Calculated properties

monoclinic Bi4Pt2Rh [C2/m, No. 12], (001) facet, 18.2-Å-thick slab | MS1 | vacuum work function: 4.24 eV
B1 chromium(III) nitride, (001) facet, 6.1-Å-thick slab | HSE03 (remark: not the ground state; doubtful: this k-mesh is coarse for a metal) | vacuum work function: 3.70 eV
SeSn2Te2, free-standing 2D crystal | PBEsol | vacuum work function: 4.84 eV
cubic CuGaHf2 [Fm-3m, No. 225], (110) facet, 4.6-Å-thick slab | HSE06 | vacuum work function: 4.22 eV
anti-B-sesquioxide-type Mg3N2 [C2/m], (001) surface, 10.6 Å film | r2SCAN | vacuum work function: 3.58 eV
hexagonal Ca3Ge2In3Ir [P-62m, No. 189], (10-10) facet, 19.0-Å-thick slab | r2SCAN+SOC | vacuum work function: 3.17 eV
orthorhombic CuSrZn3 [Cmcm, No. 63], (100) facet, 9.0-Å-thick slab | HSEsol | vacuum work function: 3.51 eV
rhombohedral Au6SiSr [R-3m, No. 166], (10-10) facet, 9.7-Å-thick slab | HSE06 | vacuum work function: 4.19 eV
RhCo [P4/mmm], (101) surface, 10.5 Å film | PBEsol+SOC | vacuum work function: 5.07 eV
tetragonal Al3CoIrRh [P4mm, No. 99], (110) facet, 6.2-Å-thick slab | r2SCAN+rVV10 | vacuum work function: 4.99 eV
trigonal PdRh [P-3m1, No. 164], (10-11) facet, 9.1-Å-thick slab | PBEsol | vacuum work function: 4.98 eV
orthorhombic vanadium(IV) oxybromide [Immm, No. 71], free-standing 2D crystal, 3-layer | rVV10 | vacuum work function: 6.14 eV
tetragonal AlSb2Ti5 [I4/mcm, No. 140], (101) facet, 9.2-Å-thick slab | PBEsol | vacuum work function: 3.92 eV
CuLi2Sn2, (001) slab, thickness: approx. 10 Å | LDA | vacuum work function: 3.99 eV
tetragonal Al5Cu [P4/mmm, No. 123], (101) facet, 5.4-Å-thick slab | LDA | vacuum work function: 4.26 eV
Co7Nb2, (001) slab, approximately 12 Å thick, with Cu on the outermost Co sites | PBEsol | vacuum work function: 5.06 eV
MnFe [P-6m2], (11-20) surface, 4.9 Å film | PBEsol (remark: doubtful) | vacuum work function: 4.18 eV
cubic CuPdScSn [F-43m, No. 216], (110) facet, 6.8-Å-thick slab | MVS | vacuum work function: 4.19 eV
tetragonal Al4PdSi [I41/amd, No. 141], (110) facet, 8.4-Å-thick slab | HSE06 | vacuum work function: 4.47 eV
cubic AgAuSb [F-43m, No. 216], (110) facet, 9.1-Å-thick slab | r2SCAN+SOC | vacuum work function: 4.73 eV
orthorhombic C2MoU [Pnma, No. 62], (001) facet, 16.5-Å-thick slab | r2SCAN | vacuum work function: 4.81 eV
monoclinic S2Se2SnW [Cm, No. 8], free-standing 2D crystal, 2-layer | r2SCAN-L (remark: doubtful) | vacuum work function: 5.74 eV
HfW3C4 [C2/m], (010) surface, 7.8 Å film | PBEsol | vacuum work function: 4.34 eV
orthorhombic copper(II) cyanamide [Cmcm, No. 63], (100) facet, 4.5-Å-thick slab | PBEsol | vacuum work function: 5.64 eV
CoIn2NiSb2, (11-20) slab, t_film ≈ 9 Å, surface ∥ parent {110}_cubic | HSE06 | vacuum work function: 4.57 eV
hexagonal PPdSr [P-6m2, No. 187], (11-20) facet, 6.1-Å-thick slab | r2SCAN | vacuum work function: 3.28 eV
trigonal Ag7Pd2 [P-31m, No. 162], (10-10) facet, 12.8-Å-thick slab | PBEsol | vacuum work function: 4.54 eV
tetragonal Cu2Ga2Y [P4/nmm, No. 129], (100) facet, 4.0-Å-thick slab | r2SCAN | vacuum work function: 4.15 eV
monoclinic CuGa3In [P21/m, No. 11], (010) facet, 7.8-Å-thick slab | r2SCAN | vacuum work function: 4.34 eV
orthorhombic Cu5RuTi6 [Cmm2, No. 35], (010) facet, 13.1-Å-thick slab | r2SCAN | vacuum work function: 4.25 eV
tetragonal Fe4Zn3 [I4/mmm, No. 139], (001) facet, 10.0-Å-thick slab | WC | vacuum work function: 3.13 eV
triclinic Pd13Rh2 [P-1, No. 2], (010) facet, 11.6-Å-thick slab | HISS | vacuum work function: 4.78 eV